First-principles data

[PBEsol] Ti2CuPd5 in I4/mmm, tetragonal, -2.4% (001) biaxial strain: volume = 13.9 Å^3/atom
[rVV10] Tl3TeCl in C2/m, monoclinic: lowest Γ-point phonon frequency excluding acoustic modes (imaginary reported as negative) = 14.60 cm-1
[SevenNet-0 (machine-learned potential)] La3AsS2 in Immm, orthorhombic: volume = 26.7 Å^3/atom
[r2SCAN+D3(BJ)] Ag2InBSe4 in I-4: formation energy per atom = -0.31 eV/atom